Computed values

1. amorphous SiO2 with 4.1 OH per nm², reaction O-H* + MoF6 → O-MoF5* + HF at a full inhibitor layer of acetic acid (bound by AcOH + OH* → C2H3O2* + H2O; 3.4 per nm²), less one molecule per cell,, 1.45 nm² cell: optB88-vdW//r2SCAN+rVV10 (remark: not checked against measurements; one patch of a glass that a learned potential made; the slab has a lower form) apparent barrier (transition state vs. separated reactants) 0.44 eV, activation energy from the adsorbed state 0.74 eV, ΔE_rxn (separated reactants → adsorbed products) -0.59 eV, ΔE, separated reactants → separated products -0.16 eV